Calculated properties

r2SCAN+rVV10 run on Ge2S3F2 [C2221] finished: mass density = 3.27 g/cm^3, energy above the lowest-energy combination of other phases = 17 meV per atom, E_coh per atom = 3.89 eV/atom
r²SCAN run on CsMg(BF4)3 [R-3, no. 148] finished: mass density = 2.91 g/cm^3, E_coh per atom = 5.13 eV/atom
r2SCAN+rVV10 run on BeGe2P2 [Pnna, no. 52] finished: mass density = 3.79 g/cm^3, energy above the lowest-energy combination of other phases = 72 meV per atom, E_coh per atom = 4.02 eV/atom
r²SCAN run on RuB3 [P-6m2] finished: mass density = 6.70 g/cm^3, energy above the lowest-energy combination of other phases = 42 meV per atom, E_coh per atom = 6.41 eV/atom, N(E_F) = 0.18 per eV per atom
r²SCAN run on FeAlGe2 [P-3m1, no. 164] finished: mass density = 5.28 g/cm^3, energy above the lowest-energy combination of other phases = 39 meV per atom, E_coh per atom = 4.09 eV/atom, N(E_F) = 0.25 per eV per atom
r2SCAN+rVV10 run on Bi3InTe6 [P2_1/m, no. 11] finished: mass density = 7.05 g/cm^3, energy above the lowest-energy combination of other phases = 4 meV per atom, E_coh per atom = 2.83 eV/atom
r²SCAN run on BaMn3FeF11 [R3, no. 146] finished: mass density = 4.17 g/cm^3, energy above the lowest-energy combination of other phases = 113 meV per atom, E_coh per atom = 4.61 eV/atom
HSE06 run on Na21CaZr12O35(NO2) [Pm] finished: mass density = 4.01 g/cm^3, energy above the lowest-energy combination of other phases = 50 meV per atom
r²SCAN run on In3O5 [Cmcm, no. 63] finished: mass density = 6.88 g/cm^3, energy above the lowest-energy combination of other phases = 228 meV per atom, E_coh per atom = 4.18 eV/atom
r2SCAN+U run on BaCr2ReO6 [P6322] finished: mass density = 5.98 g/cm^3, energy above the lowest-energy combination of other phases = 95 meV per atom
r²SCAN run on NH4CuF3 (ammonium copper trifluoride) [Pna2_1, no. 33] finished: mass density = 3.29 g/cm^3, energy above the lowest-energy combination of other phases = -2 meV per atom, E_coh per atom = 3.55 eV/atom
r²SCAN run on Ba3Mo2As4 [Cm, no. 8] finished: mass density = 5.52 g/cm^3, energy above the lowest-energy combination of other phases = 72 meV per atom, E_coh per atom = 4.11 eV/atom, N(E_F) = 0.17 per eV per atom
r²SCAN run on KNdTc2O6 [R32, no. 155] finished: mass density = 6.48 g/cm^3, energy above the lowest-energy combination of other phases = 0 meV per atom
r2SCAN+U+rVV10 run on Ni2Mo3Cl14 [P-1, no. 2] finished: mass density = 3.14 g/cm^3, energy above the lowest-energy combination of other phases = 44 meV per atom
r2SCAN+rVV10 run on NiP2Se7 [P-1, no. 2] finished: mass density = 4.36 g/cm^3, energy above the lowest-energy combination of other phases = 72 meV per atom, E_coh per atom = 3.18 eV/atom
PBEsol run on CaAl2F8 [P21/m] finished: mass density = 3.26 g/cm^3, energy above the lowest-energy combination of other phases = 35 meV per atom
r²SCAN run on MgTi2CN2 [P-3m1, no. 164] finished: mass density = 4.47 g/cm^3, energy above the lowest-energy combination of other phases = 17 meV per atom, E_coh per atom = 6.08 eV/atom, N(E_F) = 0.04 per eV per atom
r2SCAN+U run on MnFe4W3O16 [C2, no. 5] finished: mass density = 6.88 g/cm^3, energy above the lowest-energy combination of other phases = 22 meV per atom
r²SCAN run on ZrTa2Ge3 [Pbcm, no. 57] finished: mass density = 10.71 g/cm^3, energy above the lowest-energy combination of other phases = 76 meV per atom, E_coh per atom = 6.03 eV/atom, N(E_F) = 0.32 per eV per atom
r2SCAN+rVV10 run on Yb8CoBi3N3 [P4/mmm] finished: mass density = 11.24 g/cm^3, energy above the lowest-energy combination of other phases = 97 meV per atom, E_coh per atom = 4.15 eV/atom, N(E_F) = 0.93 per eV per atom
r²SCAN run on YRuSiO6 [P-31c, no. 163] finished: mass density = 5.14 g/cm^3, energy above the lowest-energy combination of other phases = 37 meV per atom, E_coh per atom = 6.08 eV/atom
r²SCAN run on Cu2HfO5 [P2_1/m, no. 11] finished: mass density = 7.29 g/cm^3, energy above the lowest-energy combination of other phases = 71 meV per atom, E_coh per atom = 5.29 eV/atom
r²SCAN run on Sr3PtC2 [R-3m] finished: mass density = 6.20 g/cm^3, E_coh per atom = 4.27 eV/atom
r2SCAN+rVV10 run on CuAu5Se3 [P1, no. 1] finished: mass density = 11.38 g/cm^3, energy above the lowest-energy combination of other phases = 27 meV per atom, E_coh per atom = 3.53 eV/atom, N(E_F) = 0.30 per eV per atom